Task: estimate the r2SCAN meta-GGA result for CoPt2 (I41/amd).
Answer: calculated band gap E_g 0.00 eV

Q: What does HSE06+D3(BJ) give for a 2D form of zirconium tungstate (ZrW2O8) (P-3m1, no. 164) (1-layer)?
A: The E_vac − E_CBM is 5.13 eV.

Task: estimate the DFT (PBEsol) result for a S-on-N substitution (S_N) in TiYNO2 (I2_12_12_1, no. 24) (1 out of 8).
Answer: substitutional energy 1.62 eV

Q: What does r2SCAN+rVV10 give for a Si-on-Ga substitution (Si_Ga) (site 2 of 3) in ordered In0.5Ga0.375Al0.125Sb (Cm, no. 8) (1 out of 6) (remark: doubtful)?
A: The substitutional energy is 1.37 eV.

Q: What does MACE-MPA-0 (machine-learned potential) give for In4Ir6Sc3Zr (Pm, no. 6)?
A: The E_f is -0.61 eV atom⁻¹.

Task: estimate the HSE06 hybrid DFT result for ScKSe2 (11-20) (P-3m1, no. 164) (thickness t = 13.7 Å).
Answer: surface formation energy 0.50 J m⁻²

Q: What does MACE-MPA-0+D3(BJ) (machine-learned potential) give for an As-on-Si substitution (As_Si) in cubic barium disilicide (1 out of 16)?
A: The substitutional energy is -0.43 eV.

Task: estimate the TM result for a 2D form of niobium disulfide (NbS2) (R3m, no. 160) (2 monolayers).
Answer: calculated band gap E_g 0.00 eV
In the lab, bulk NbS2 (2H, P63/mmc) shows a band gap of 0 eV (a metal, no gap).

Task: estimate the AM05 result for HgTl2GeTe4 (100) (I-42m, no. 121) (thickness t = 12.5 Å).
Answer: E_vac − E_CBM 4.34 eV

Task: estimate the HSE06 hybrid DFT result for ZnPt2Sc (P6_3/mmc, no. 194).
Answer: calculated band gap E_g 0.00 eV

Q: What does HSE06 hybrid DFT give for Si substituting for Ge in Cu2ZnGeS2Te2 (Fmm2) (1 in 4)?
A: The mean density of states in a window of roughly ±0.4 eV centred on E_F is 0.018 states/eV per atom.

Task: estimate the r2SCAN meta-GGA result for neutral antisite Bi on the Zr sublattice (Bi_Zr) in BiPd6Zr (P4/mmm, no. 123) (32-atom supercell).
Answer: mean density of states in a window of roughly ±0.4 eV centred on E_F 0.434 states/eV per atom

Task: estimate the DFT (PBEsol) result for an O-on-N substitution (O_N) (site 1 of 2) in TiY5N6 (C2/m, no. 12) (1 out of 18).
Answer: mean density of states in a window of roughly ±0.4 eV centred on E_F 0.193 states/eV per atom

Q: What does rev-vdW-DF2 give for ordered ScTe0.5Se0.5 (11-20) (P-6m2, no. 187) (thickness t = 9.7 Å) (remark: doubtful: it includes the strain energy of another functional's geometry)?
A: The surface formation energy is 0.94 J m⁻².

Task: estimate the PET-OMat-S (machine-learned potential) result for Ag2Mg5Ca (Immm, no. 71) (remark: without LO-TO splitting).
Answer: maximum zone-center phonon frequency (no LO-TO splitting) 258 cm⁻¹

Q: What does rev-vdW-DF2 give for P substituting for C in La2Ru2CGe2 (C2/m) (1 in 4)?
A: The mean density of states in a window of roughly ±0.4 eV centred on E_F is 0.515 states/eV per atom.

Q: What does r2SCAN meta-GGA give for Pb6Te3Se2S (Pmm2, no. 25) (remark: doubtful: the cell and its end members may not have kept one structure)?
A: The energy relative to the composition-weighted average of Pb2TeSe and Pb2TeS in their Pmmm forms is 2.339 meV per atom.

Task: estimate the DFT (PBEsol) result for a Ga-on-Al substitution (Ga_Al) (site 2 of 3) in Al5Ir4Ta (P4/mmm, no. 123) (1 out of 20).
Answer: mean density of states in a window of roughly ±0.4 eV centred on E_F 0.272 states/eV per atom

Q: What does optB88-vdW give for a neutral H interstitial (H_i) in SnTaHfSe6 (Cm, no. 8) (27-atom supercell)?
A: The mean density of states in a window of roughly ±0.4 eV centred on E_F is 0.234 states/eV per atom.

Q: What does DFT (PBEsol) give for neutral antisite Se on the Ge sublattice (Se_Ge) (next to 1 S, 4 Se and 1 Te) in Ge6SSe2Te3 (P1, no. 1) (24-atom supercell)?
A: The average outward displacement of the defect's nearest neighbors is 0.111 angstrom and the maximum displacement of a host atom from its unrelaxed position is 0.307 angstrom.

Q: What does r2SCAN+rVV10 give for a sheet of Bi3SbGa2Te9 (Cm) (2 layers)?
A: The mean nearest-neighbour (NN) spacing is 2.856 angstrom, the vertical height h between the lowest and highest atoms is 18.64 angstrom and the average spacing between neighboring layers is 10.69 angstrom.

Task: estimate the PET-OMat-S (machine-learned potential) result for Ru3Mo2W (P-6m2, no. 187).
Answer: G_H 86.59 GPa, polycrystalline Young's modulus (Hill) 233.8 GPa, elastic modulus C11 358.9 GPa, elastic modulus C12 218.4 GPa, elastic modulus C13 193.4 GPa and elastic modulus C33 411.6 GPa

Task: estimate the r2SCAN meta-GGA result for Y25Sb5Se18Cl2 (C2, no. 5) (two dopants in close proximity) (remark: doubtful: the reference from which the result counts may be unsound).
Answer: E_int of the pair (< 0 for attraction) -0.188 eV

Task: estimate the optPBE-vdW result for NiRh3 (100) (I4/mmm, no. 139) (thickness t = 3.7 Å) (remark: doubtful: it includes the strain energy of another functional's geometry).
Answer: surface formation energy 2.39 J m⁻²

Task: estimate the HSE06 hybrid DFT result for CuIrTi4 (110) (P4/mmm, no. 123) (thickness t = 4.2 Å).
Answer: workfunction 4.21 eV

Task: estimate the HSE06 hybrid DFT result for ordered In0.4Al0.6P0.2As0.8 (010) (Cm, no. 8) (thickness t = 6.1 Å).
Answer: VBM depth below vacuum 5.66 eV

Task: estimate the DFT-LDA result for Al2NiPt (110) (Fm-3m, no. 225) (thickness t = 10.5 Å).
Answer: mean density of states in a window of roughly ±0.2 eV centred on E_F 0.462 states/eV per atom

Task: estimate the rVV10 result for a sheet of Zr2TiSnTe8 (P2/m) (1 layer).
Answer: calculated band gap E_g 0.00 eV

Q: What does r2SCAN+SOC give for a Ga-on-Cu substitution (Ga_Cu) in Cu3AsS4 (P-43m, no. 215) (1 out of 12)?
A: The mean density of states in a window of roughly ±0.4 eV centred on E_F is 0.343 states/eV per atom.

Task: estimate the r2SCAN meta-GGA result for neutral antisite Ge on the Ti sublattice (Ge_Ti) (14-fold site) in Ti5Ge2Si (Fmmm, no. 69) (32-atom supercell).
Answer: average outward displacement of the defect's nearest neighbors 0.029 angstrom and maximum displacement of a host atom from its unrelaxed position 0.196 angstrom

Task: estimate the HISS result for the (0001) surface of Ta5Mo2 (R-3m) (13.0 Å film).
Answer: calculated band gap E_g 0.00 eV

Task: estimate the r2SCAN+D3(BJ) result for Ba2NF (10-10) (R-3m, no. 166) (thickness t = 10.2 Å).
Answer: surface formation energy 0.92 J m⁻²